Relaxed structures from a DFT study of interstitial C near the interface of SiO2 on Si3N4

They can include metastable forms and reference structures, such as a clean host or a free molecule. Learned potentials proposed many of the starting structures, and made any amorphous part.

A periodic cell (CH11N81O75Si97, charge +1, net moment 1 μB), relaxed in r2SCAN:
265
Lattice="11.3 0 0 0 11.3 0 0.0291 0.0511 25.4063" pbc="T T T"
O 8.348 9.01 0.024
O 6.042 9.962 0.134
O 8.802 6.029 0.187
Si 6.856 8.563 0.272
Si 3.138 9.613 0.346
O 10.441 10.681 0.303
N 1.691 6.42 0.415
N 10.612 7.847 0.444
Si 9.518 2.604 0.701
O 5.16 5.647 0.69
N 1.58 9.219 0.855
Si 6.415 4.519 0.974
C 10.967 3.755 1.086
N 3.925 7.944 1.082
N 3.731 11.03 1.092
Si 1.119 2.509 1.195
N 8.026 3.213 1.303
Si 3.673 3.971 1.27
Si 9.874 6.501 1.3
Si 5.457 10.835 1.316
N 5.202 3.373 1.614
N 6.293 0.91 1.659
N 10.787 5.037 1.74
Si 10.645 0.048 1.82
N 9.314 1.136 1.811
O 2.638 2.782 1.76
N 6.58 7.917 1.848
Si 2.522 6.758 1.859
Si 7.743 1.61 2.076
N 0.647 1.164 2.159
N 3.05 5.185 2.327
N 7.103 5.256 2.453
Si 5.034 8.344 2.504
Si 1.213 9.283 2.564
Si 5.507 2.083 2.725
N 9.14 7.078 2.832
H 10.174 9.265 2.814
N 10.932 9.944 2.798
N 5.129 9.99 2.835
Si 3.699 11.004 2.896
Si 7.983 3.893 2.961
Si 7.383 6.877 2.966
N 1.577 7.649 3.043
Si 10.965 4.609 3.416
N 7.05 2.477 3.47
N 2.287 10.273 3.485
N 4.281 1.227 3.615
H 3.96 6.565 3.612
N 0.945 3.516 3.673
Si 2.473 4.329 3.727
Si 0.725 1.781 3.844
N 9.502 3.779 3.79
N 4.408 7.454 3.817
H 9.737 1.842 4.067
N 11.192 6.052 4.432
N 10.502 1.329 4.475
Si 9.668 6.737 4.471
N 6.87 7.365 4.602
N 2.446 5.687 4.707
Si 1.398 6.944 4.664
N 1.952 1.194 4.918
N 3.483 3.554 4.901
Si 3.529 1.894 5.091
N 8.484 5.54 5.093
Si 1.879 10.762 5.114
H 7.471 2.426 5.249
Si 5.31 7.205 5.259
Si 9.081 4.009 5.501
N 0.328 10.416 5.675
Si 10.299 0.329 5.791
N 9.324 7.768 5.822
Si 3.324 4.981 5.937
Si 7.848 6.827 5.939
N 8.111 2.705 6.003
N 4.892 5.656 6.046
N 1.861 7.702 6.186
N 3.102 10.153 6.188
N 8.941 10.681 6.265
H 10.893 5.048 6.431
H 5.576 10.705 6.368
N 5.1 8.298 6.589
N 4.192 1.558 6.659
N 10.207 4.353 6.692
Si 3.368 8.534 6.787
Si 9.331 9.081 6.881
Si 4.308 11.147 6.938
N 10.752 0.858 7.325
N 2.291 5.158 7.346
N 7.036 6.545 7.399
Si 0.366 10.64 7.389
Si 5.82 5.256 7.459
Si 7.499 2.482 7.586
N 6.094 3.537 7.665
Si 1.84 6.788 7.723
N 7.738 9.148 7.739
Si 8.013 10.891 7.755
N 6.824 0.861 7.917
Si 6.368 8.135 7.884
N 10.781 9.279 7.948
N 1.656 0.202 8.136
Si 4.697 2.549 8.09
N 0.611 3.157 8.279
Si 10.282 3.802 8.281
N 3.182 7.683 8.305
Si 0.559 1.493 8.421
N 8.96 2.718 8.53
Si 1.984 4.066 8.632
N 4.241 10.84 8.663
N 3.29 3.088 8.878
N 4.925 5.544 8.863
N 0.598 6.943 8.93
Si 5.685 0.359 9.232
N 8.905 11.164 9.195
Si 0.26 8.599 9.306
Si 4.31 7.021 9.447
Si 2.622 10.961 9.429
N 5.638 8.146 9.476
Si 9.433 1.459 9.611
N 10.24 4.865 9.619
H 5.289 4.994 9.635
N 5.12 1.849 9.702
N 1.719 9.541 9.866
N 11.118 1.262 9.978
N 1.739 4.839 10.161
H 9.427 4.773 10.211
Si 0.273 5.745 10.219
N 6.489 10.639 10.294
Si 3.595 2.295 10.42
N 2.443 0.988 10.662
Si 8.073 11.172 10.687
N 10.925 8.683 10.894
Si 5.882 9.139 10.862
N 8.458 1.573 10.998
N 3.88 6.505 11.038
H 8.813 7.051 11.063
Si 0.677 0.857 11.385
Si 2.952 5.026 11.358
Si 1.199 9.211 11.472
N 3.708 3.483 11.703
Si 9.992 7.545 11.786
N 11.19 6.255 11.851
O 7.056 8.738 11.943
N 4.477 9.189 11.916
N 8.726 10.743 12.238
Si 3.783 7.647 12.329
N 0.98 10.676 12.284
N 2.054 8.012 12.407
Si 9.107 1.156 12.508
N 10.806 1.588 12.599
O 2.253 5.412 12.786
O 5.649 4.76 12.919
Si 1.174 6.613 12.95
Si 7.453 9.938 13.016
N 6.108 11.069 13.038
Si 4.58 3.55 13.243
N 9.644 8.169 13.342
Si 4.624 10.261 13.324
H 10.222 8.98 13.545
O 3.282 11.156 13.536
O 5.464 2.257 13.577
O 8.084 1.615 13.706
N 4.675 7.058 13.761
Si 1.723 10.755 13.817
Si 6.038 5.974 13.92
O 7.486 6.766 13.916
Si 6.538 1.146 13.97
Si 0.151 1.893 14.13
O 1.282 3.038 14.117
O 0.859 6.882 14.529
Si 8.441 7.958 14.544
O 0.906 0.55 14.646
O 3.658 3.753 14.605
O 1.565 9.423 14.685
N 7.586 9.453 14.665
N 4.857 9.55 14.902
O 10.321 2.273 15.199
O 6.215 5.162 15.326
Si 4.534 7.92 15.259
Si 2.293 3.286 15.375
O 6.396 0.537 15.484
Si 1.553 8.023 15.474
Si 6.292 10.195 15.641
O 3.069 7.622 15.86
O 9.142 7.801 15.991
O 2.455 1.883 16.231
O 5.658 7.401 16.338
O 1.54 4.369 16.369
Si 6.362 5.969 16.717
Si 10.269 2.05 16.794
O 10.539 5.82 16.817
O 0.817 8.263 16.886
O 8.762 1.623 17.12
Si 9.333 6.803 17.245
O 6.146 9.959 17.25
O 0.096 0.999 17.259
O 7.861 6.1 17.331
Si 1.704 0.928 17.365
Si 0.262 4.689 17.354
O 1.966 10.603 17.488
O 10.62 3.405 17.571
O 5.52 5.125 17.768
Si 1.202 9.288 18.096
Si 8.007 1.789 18.529
O 4.707 2.823 18.468
Si 5.831 10.796 18.607
O 6.857 0.709 18.667
O 2.267 1.613 18.728
O 7.318 3.253 18.668
O 9.694 7.506 18.682
O 11.075 9.727 18.744
O 4.38 0.193 18.765
Si 5.846 3.929 18.787
O 0.747 5.132 18.817
Si 3.822 1.663 19.17
O 2.078 8.442 19.199
O 9.115 1.407 19.644
Si 9.986 8.848 19.566
O 8.554 9.542 19.834
O 6.023 9.876 19.935
O 3.784 6.538 20.147
O 5.775 4.675 20.219
Si 0.76 4.98 20.421
Si 2.474 7.466 20.444
O 3.874 2.075 20.738
O 1.832 3.81 20.743
O 1.279 6.453 20.905
Si 7.344 9.888 20.868
O 10.626 4.569 21.107
Si 4.786 5.63 21.062
O 10.634 8.768 21.075
Si 8.993 1.005 21.205
O 7.673 0.07 21.482
Si 3.108 3.239 21.554
O 10.248 0.087 21.679
O 2.858 8.4 21.732
O 8.945 2.471 21.899
O 3.972 4.554 21.968
O 5.63 6.643 21.981
O 7.152 8.819 22.08
Si 10.839 9.965 22.172
Si 10.047 3.592 22.3
O 1.121 10.226 22.483
O 11.314 2.735 22.8
Si 6.703 7.459 22.839
O 2.636 2.526 22.916
Si 2.16 9.092 22.993
O 8.003 6.529 23.094
O 9.416 4.469 23.52
O 10.095 9.461 23.528
Si 1.317 3.052 23.656
O 1.352 4.732 23.694
O 1.204 8.036 23.794
O 3.642 6.532 24.073
O 3.245 9.608 24.124
Si 8.298 5.395 24.212
N 6.098 7.705 24.455
H 9.773 1.053 24.616
O 9.48 1.973 24.647
Si 2.448 5.519 24.582
O 6.981 4.631 24.791
O 1.23 2.198 25.028
O 3.267 4.243 25.15
Si 9.917 9.31 25.119
Si 4.764 6.952 25.178
Si 0.948 7.909 25.383

A periodic cell (CH11N81O75Si97), relaxed in r2SCAN:
265
Lattice="11.3 0 0 0 11.3 0 0.0291 0.0511 25.4063" pbc="T T T"
O 6.269 10.175 0.155
Si 9.625 3.315 0.332
N 1.679 6.449 0.319
Si 6.813 8.651 0.275
Si 3.164 9.768 0.303
N 10.639 7.914 0.436
O 10.246 10.7 0.362
O 8.87 5.946 0.535
O 11.168 3.2 0.632
N 1.601 9.297 0.822
N 4.123 8.425 0.853
Si 1.017 2.012 0.969
O 4.807 6.029 0.975
N 3.725 11.189 1.069
Si 5.895 4.895 1.316
Si 5.475 10.992 1.271
N 8.443 2.989 1.41
Si 3.335 3.793 1.372
N 6.196 1.158 1.539
Si 9.934 6.729 1.501
O 2.414 2.487 1.636
N 4.929 3.572 1.874
N 6.586 7.987 1.864
N 11.096 5.56 2.031
Si 1.438 6.149 1.958
Si 10.336 11.139 1.972
Si 7.772 1.477 2.141
N 0.328 1.056 2.173
N 2.574 4.947 2.341
N 8.827 0.301 2.441
Si 4.992 8.484 2.403
N 7.035 5.287 2.545
Si 1.249 9.224 2.536
Si 5.472 2.181 2.738
N 10.964 9.791 2.832
N 5.174 10.129 2.792
Si 7.976 3.874 2.878
Si 3.709 11.067 2.869
Si 7.344 6.963 3.022
N 9.088 7.17 2.985
N 1.438 7.569 3.056
H 10.256 9.14 3.145
N 7.018 2.55 3.413
Si 10.904 4.682 3.507
H 3.55 7.005 3.503
N 2.319 10.241 3.462
N 4.242 1.296 3.635
N 4.365 7.556 3.723
H 9.604 1.229 3.834
Si 0.555 1.768 3.832
N 0.792 3.488 3.775
N 9.43 3.914 3.776
Si 2.298 4.284 3.886
N 10.355 1.368 4.527
Si 9.607 6.751 4.616
N 6.781 7.406 4.64
N 2.389 5.723 4.742
N 11.123 6.053 4.675
Si 1.307 6.968 4.728
N 1.859 1.183 4.862
N 3.354 3.553 5.011
Si 3.438 1.887 5.097
Si 1.823 10.751 5.065
H 7.374 2.459 5.236
N 8.409 5.575 5.204
Si 5.192 7.246 5.197
Si 8.996 4.018 5.492
N 0.282 10.399 5.685
Si 10.24 0.324 5.808
N 9.218 7.801 5.92
N 8.009 2.73 5.996
Si 3.262 5.017 5.976
N 4.822 5.691 6.044
Si 7.738 6.865 5.989
N 1.805 7.734 6.227
N 3.03 10.173 6.197
N 8.883 10.694 6.31
H 10.853 4.967 6.394
H 5.522 10.713 6.373
N 5.015 8.312 6.589
N 4.114 1.553 6.671
N 10.167 4.274 6.671
Si 3.3 8.561 6.809
Si 4.249 11.149 6.935
Si 9.254 9.107 6.953
N 10.719 0.861 7.33
N 2.224 5.185 7.382
Si 0.335 10.642 7.386
Si 5.742 5.286 7.461
N 6.944 6.577 7.454
Si 7.427 2.504 7.581
N 6.017 3.559 7.674
Si 1.78 6.812 7.752
N 7.646 9.186 7.792
Si 7.94 10.92 7.769
N 6.753 0.882 7.927
Si 6.275 8.165 7.891
N 10.729 9.307 7.992
Si 4.631 2.553 8.081
N 1.61 0.205 8.16
N 0.558 3.156 8.311
Si 10.225 3.791 8.27
N 3.117 7.708 8.336
Si 0.509 1.491 8.435
N 8.891 2.722 8.542
Si 1.925 4.073 8.646
N 4.193 10.838 8.67
N 3.231 3.094 8.885
N 4.837 5.553 8.869
N 0.547 6.961 8.967
Si 5.627 0.368 9.236
N 8.834 11.192 9.212
Si 0.219 8.618 9.33
Si 2.583 10.963 9.438
Si 4.244 7.032 9.459
N 5.561 8.165 9.495
Si 9.377 1.477 9.631
N 10.197 4.855 9.616
H 5.201 4.99 9.629
N 5.062 1.857 9.703
N 1.686 9.548 9.893
N 11.066 1.258 9.999
H 9.329 4.877 10.131
N 1.686 4.834 10.187
Si 0.222 5.741 10.227
N 6.424 10.663 10.326
Si 3.546 2.301 10.416
N 2.403 0.989 10.68
Si 8.013 11.189 10.701
N 10.898 8.697 10.925
Si 5.829 9.15 10.871
N 8.417 1.584 11.038
N 3.833 6.501 11.055
H 8.786 7.067 11.071
Si 0.649 0.845 11.39
Si 2.909 5.021 11.37
Si 1.177 9.207 11.494
N 3.693 3.489 11.699
Si 9.969 7.551 11.794
N 11.148 6.25 11.866
O 7.011 8.729 11.943
N 4.437 9.188 11.949
N 8.69 10.729 12.236
Si 3.754 7.637 12.343
N 0.972 10.669 12.312
N 2.024 7.999 12.429
Si 9.086 1.133 12.527
N 10.779 1.557 12.621
O 2.213 5.395 12.806
O 5.677 4.753 12.874
Si 1.138 6.601 12.961
Si 7.429 9.915 13.017
N 6.088 11.046 13.075
Si 4.612 3.538 13.201
N 9.638 8.18 13.35
Si 4.598 10.247 13.357
O 5.502 2.251 13.55
H 10.188 9.016 13.524
O 3.265 11.154 13.591
O 8.096 1.567 13.765
N 4.681 7.034 13.754
Si 1.705 10.73 13.847
Si 6.054 5.96 13.887
O 7.499 6.758 13.902
Si 6.536 1.121 13.997
O 1.399 2.888 14.009
Si 0.171 1.852 14.125
O 0.836 6.865 14.546
Si 8.447 7.947 14.549
O 3.711 3.73 14.579
O 0.843 0.483 14.693
O 1.586 9.392 14.712
N 7.583 9.432 14.67
N 4.848 9.518 14.927
O 10.434 2.368 15.23
Si 2.347 3.207 15.298
O 6.247 5.128 15.281
Si 4.543 7.879 15.258
O 6.374 0.51 15.513
Si 1.565 7.985 15.486
Si 6.292 10.16 15.647
O 3.08 7.561 15.853
O 9.162 7.764 15.988
O 2.501 1.832 16.209
O 1.537 4.302 16.216
O 5.679 7.354 16.323
Si 6.395 5.923 16.677
Si 10.351 2.061 16.812
O 10.583 5.771 16.799
O 0.861 8.216 16.914
O 8.833 1.61 17.058
Si 9.368 6.746 17.225
O 0.156 0.991 17.286
Si 0.35 4.658 17.284
O 7.895 6.039 17.296
O 6.199 9.876 17.251
Si 1.765 0.89 17.367
O 2.004 10.563 17.495
O 10.71 3.394 17.633
O 5.55 5.069 17.716
Si 1.276 9.235 18.121
O 4.784 2.76 18.393
Si 8.053 1.73 18.457
O 6.919 0.639 18.614
O 7.376 3.195 18.598
Si 5.904 10.712 18.61
O 4.455 0.113 18.745
O 2.368 1.562 18.723
Si 5.909 3.878 18.728
O 1.05 5.117 18.654
O 9.741 7.422 18.667
O 11.153 9.638 18.798
Si 3.933 1.599 19.135
O 2.206 8.408 19.193
O 9.165 1.337 19.557
Si 10.045 8.741 19.58
O 8.613 9.452 19.816
O 6.1 9.806 19.949
O 5.886 4.635 20.153
Si 1.06 4.897 20.249
O 3.946 6.529 20.169
Si 2.619 7.442 20.447
O 2.165 3.78 20.622
O 4.107 2.008 20.694
O 10.932 4.312 20.782
O 1.441 6.371 20.831
Si 7.428 9.788 20.882
Si 9.091 0.875 21.1
Si 4.958 5.603 21.057
O 10.655 8.606 21.095
O 7.753 11.298 21.447
Si 3.374 3.188 21.523
O 10.332 11.234 21.483
O 2.959 8.375 21.738
O 9.191 2.325 21.827
Si 10.415 3.383 22.007
O 4.204 4.503 21.984
O 5.835 6.58 21.966
O 7.302 8.725 22.105
Si 10.902 9.867 22.124
O 1.179 10.195 22.311
O 0.309 2.487 22.608
O 2.913 2.449 22.868
Si 6.779 7.423 22.95
Si 2.225 9.142 22.951
O 9.906 4.42 23.14
O 7.998 6.433 23.414
O 10.178 9.51 23.521
Si 1.538 2.841 23.585
O 1.49 4.526 23.682
H 8.305 3.192 23.757
O 1.257 8.111 23.762
C 9.022 3.939 24.123
O 3.636 6.522 24.052
O 3.224 9.798 24.054
N 6.029 7.779 24.453
Si 2.483 5.471 24.585
Si 8.052 5.422 24.674
O 1.42 1.789 24.825
Si 9.874 9.333 25.101
O 3.309 4.23 25.232
Si 4.607 7.195 25.206
O 8.362 8.841 25.24
O 6.666 4.824 25.257
Si 0.998 7.998 25.354

A periodic cell (CH11N81O75Si97), relaxed in r2SCAN:
265
Lattice="11.3 0 0 0 11.3 0 0.0291 0.0511 25.4063" pbc="T T T"
O 6.265 10.189 0.154
O 10.48 10.63 0.167
N 1.712 6.436 0.331
Si 6.847 8.67 0.266
Si 3.172 9.764 0.295
N 10.665 7.872 0.412
O 8.799 6.01 0.549
Si 9.529 2.74 0.561
O 11.092 3.109 0.815
N 4.155 8.433 0.826
N 1.621 9.277 0.828
Si 1.089 2.098 0.992
O 4.824 6.046 1.014
N 3.721 11.195 1.068
Si 5.935 4.914 1.341
Si 5.464 10.99 1.277
N 8.212 3.328 1.435
Si 3.393 3.856 1.402
N 9.21 1.094 1.455
Si 9.924 6.697 1.477
N 6.215 1.137 1.603
O 2.482 2.552 1.676
Si 10.521 11.265 1.695
N 4.971 3.584 1.926
N 6.604 8.049 1.871
Si 7.741 1.744 1.999
N 11.095 5.557 2.042
Si 1.423 6.162 1.968
N 0.566 0.98 2.138
N 2.585 4.986 2.367
Si 4.987 8.488 2.388
Si 1.186 9.261 2.519
N 6.958 5.381 2.652
N 10.859 9.906 2.718
Si 5.469 2.177 2.802
N 5.15 10.133 2.8
H 10.139 9.21 2.884
Si 3.681 11.065 2.865
Si 7.915 3.993 2.974
Si 7.341 7.037 3.039
N 9.096 7.203 2.978
N 1.366 7.608 3.066
N 7.034 2.549 3.471
Si 10.896 4.669 3.505
H 3.61 6.928 3.479
N 2.288 10.233 3.462
N 4.231 1.285 3.656
N 4.362 7.561 3.714
Si 0.609 1.723 3.784
N 0.779 3.46 3.768
N 9.419 3.898 3.827
Si 2.28 4.283 3.889
H 9.652 1.961 4.154
N 10.356 1.272 4.386
Si 9.608 6.775 4.598
N 2.362 5.727 4.746
N 11.107 6.039 4.685
Si 1.283 6.979 4.729
N 6.786 7.495 4.661
N 1.864 1.172 4.873
N 3.341 3.558 5.016
Si 3.429 1.892 5.109
Si 1.822 10.742 5.064
H 7.419 2.47 5.247
N 8.374 5.609 5.177
Si 5.192 7.275 5.193
Si 8.985 4.084 5.542
N 0.258 10.418 5.646
Si 10.218 0.331 5.759
N 9.234 7.808 5.922
N 8.05 2.739 6.015
Si 3.257 5.032 5.97
N 4.821 5.707 6.029
Si 7.735 6.908 5.986
N 1.788 7.74 6.232
N 3.015 10.172 6.204
N 8.867 10.704 6.294
H 5.51 10.719 6.364
H 10.781 5.096 6.47
N 4.999 8.323 6.596
N 4.109 1.558 6.675
N 10.114 4.384 6.742
Si 3.286 8.561 6.816
Si 9.25 9.12 6.944
Si 4.239 11.152 6.933
N 10.703 0.885 7.284
N 2.224 5.191 7.381
Si 5.74 5.299 7.446
N 6.942 6.591 7.447
Si 0.314 10.665 7.356
Si 7.426 2.513 7.591
N 6.016 3.567 7.657
Si 1.769 6.813 7.752
N 7.641 9.195 7.783
Si 7.933 10.93 7.764
N 6.747 0.891 7.922
Si 6.267 8.174 7.891
N 10.724 9.327 7.976
N 1.585 0.219 8.144
Si 4.625 2.563 8.078
N 0.538 3.173 8.304
Si 10.206 3.818 8.31
N 3.106 7.707 8.341
Si 0.482 1.506 8.413
N 8.883 2.733 8.561
Si 1.916 4.08 8.641
N 4.18 10.848 8.666
N 3.22 3.098 8.88
N 4.838 5.558 8.857
N 0.527 6.964 8.958
Si 5.617 0.375 9.233
N 8.825 11.2 9.209
Si 0.209 8.629 9.317
Si 2.564 10.975 9.422
Si 4.241 7.032 9.456
N 5.554 8.17 9.493
Si 9.366 1.483 9.642
H 5.209 4.996 9.616
N 5.056 1.866 9.697
N 10.185 4.863 9.662
N 1.675 9.556 9.876
N 11.056 1.264 9.988
N 1.684 4.844 10.181
H 9.355 4.823 10.234
Si 0.221 5.752 10.235
N 6.415 10.667 10.322
Si 3.535 2.303 10.412
N 2.391 0.992 10.667
Si 8.005 11.19 10.703
N 10.893 8.701 10.913
Si 5.825 9.153 10.871
N 8.407 1.584 11.046
N 3.837 6.495 11.051
H 8.785 7.069 11.064
Si 0.641 0.845 11.383
Si 2.908 5.019 11.367
Si 1.176 9.207 11.481
N 3.68 3.48 11.7
Si 9.966 7.557 11.787
N 11.148 6.26 11.868
O 7.013 8.731 11.935
N 4.438 9.183 11.951
N 8.686 10.728 12.236
Si 3.756 7.631 12.338
N 0.973 10.667 12.302
N 2.024 7.998 12.416
Si 9.08 1.13 12.534
N 10.776 1.556 12.62
O 2.212 5.395 12.801
O 5.663 4.737 12.862
Si 1.139 6.602 12.957
Si 7.431 9.907 13.022
N 6.088 11.037 13.08
Si 4.599 3.525 13.208
N 9.632 8.184 13.339
Si 4.601 10.235 13.365
H 10.186 9.015 13.526
O 5.491 2.239 13.561
O 3.266 11.138 13.592
N 4.685 7.024 13.744
O 8.088 1.561 13.77
Si 1.705 10.717 13.84
Si 6.055 5.946 13.869
O 7.498 6.747 13.874
Si 6.53 1.11 14.008
O 1.379 2.894 14.041
Si 0.164 1.842 14.132
O 0.836 6.856 14.54
Si 8.445 7.928 14.537
O 3.699 3.72 14.585
O 0.845 0.472 14.683
O 1.582 9.379 14.706
N 7.584 9.415 14.673
N 4.854 9.502 14.935
O 10.415 2.323 15.241
Si 2.346 3.186 15.324
O 6.259 5.108 15.255
Si 4.551 7.86 15.254
O 6.374 0.492 15.522
Si 1.57 7.97 15.48
Si 6.297 10.142 15.663
O 3.086 7.542 15.838
O 9.168 7.715 15.965
O 2.521 1.794 16.202
O 1.547 4.256 16.282
O 5.681 7.32 16.318
Si 6.396 5.886 16.662
Si 10.351 2.005 16.823
O 10.584 5.714 16.786
O 0.876 8.182 16.912
O 8.847 1.517 17.079
Si 9.373 6.697 17.202
O 0.182 0.957 17.283
Si 0.333 4.607 17.326
O 7.895 6.001 17.282
O 6.213 9.846 17.266
Si 1.79 0.853 17.365
O 2.031 10.525 17.486
O 10.683 3.342 17.647
O 5.552 5.007 17.679
Si 1.297 9.202 18.117
O 4.809 2.701 18.388
Si 8.063 1.676 18.475
O 7.393 3.148 18.571
O 9.758 7.379 18.632
O 6.929 0.589 18.657
O 2.397 1.517 18.72
Si 5.926 3.832 18.707
O 0.971 5.069 18.723
Si 5.927 10.652 18.651
O 4.475 0.049 18.792
O 11.163 9.611 18.765
Si 3.959 1.548 19.144
O 2.219 8.374 19.196
Si 10.073 8.692 19.544
O 9.166 1.312 19.589
O 8.645 9.392 19.812
O 6.14 9.729 19.978
O 5.918 4.612 20.119
O 3.996 6.524 20.161
Si 1.048 4.864 20.322
Si 2.655 7.413 20.451
O 2.171 3.743 20.641
O 4.128 1.98 20.694
O 10.933 4.32 20.942
O 1.492 6.339 20.859
Si 7.477 9.695 20.909
Si 5.005 5.583 21.039
O 10.723 8.525 21.034
Si 9.119 0.806 21.119
O 10.366 11.15 21.439
Si 3.408 3.169 21.52
O 7.794 11.208 21.477
O 3 8.356 21.736
O 9.255 2.228 21.886
O 4.236 4.49 21.953
O 5.889 6.526 21.974
Si 10.467 3.289 22.119
O 7.408 8.6 22.113
Si 10.932 9.781 22.072
O 1.194 10.145 22.3
O 0.445 2.408 22.551
O 3.007 2.454 22.897
Si 2.258 9.117 22.945
Si 6.88 7.294 22.977
O 10.018 4.139 23.412
O 8.037 6.23 23.439
O 10.16 9.358 23.426
Si 1.611 2.853 23.568
O 1.56 4.534 23.66
H 8.287 3.024 23.811
O 1.302 8.083 23.765
O 3.234 9.806 24.049
O 3.684 6.528 24.06
C 9.033 3.649 24.323
N 6.112 7.751 24.458
Si 2.529 5.477 24.588
Si 8.121 5.233 24.75
O 1.474 1.883 24.854
Si 9.937 9.27 25.021
Si 4.67 7.185 25.205
O 3.361 4.252 25.254
O 6.626 4.843 25.257
O 8.406 8.954 25.306
Si 1.031 7.973 25.353
